1. amorphous SiO2 with 4.1 OH/nm², band of the O-H stretch of hydrogen-bonded OH bonded to Hf and Si (one mode per cell) at the reacting site before the step O-H* + O-HfBr3* → (O)2HfBr2* + HBr (earlier: HfBr4 binds at O-H and loses Br as HBr), lateral cell size 1.5 nm²: DFT-PBEsol (remark: not checked against measurements; one small patch, and a learned potential made the glass; rough, from few k-points) integrated IR absorption intensity per cell, summed over both in-plane polarisations 2100 km/mol